ωB97M-V//r2SCAN+rVV10 predicts that (cyclopentadienyl)tris(dimethylamido)hafnium adsorbed on amorphous HfO₂ surface with 6.7 F atoms per nm² (1.19 nm² periodic slab model) (remark: not checked against measurements; one patch of a glass that a learned potential made; the slab has a lower form) has an energy change on adsorption of the intact molecule (negative if bound) of -2.56 eV.